{"formula": "BaSr2O3", "sg": "P-3m1", "case": "interstitial O, in the growth that favours it most", "xc": "r2SCAN with HSE06 band edges", "remark": "further charges may be stable", "ΔE_f(q = 0) with the Fermi energy at the VBM [eV]": 1.24, "ΔE_f(q = -1) with the Fermi energy at the VBM [eV]": 4.33, "ΔE_f(q = -2) with the Fermi energy at the VBM [eV]": 6.57}
{"formula": "Zr6FeAl2 intermetallic", "sg": "P-62m", "case": "(11-20) slab, outermost layer 2 Zr, subsurface FeAl2", "xc": "DFT-r2SCAN", "work function φ [eV]": 3.44}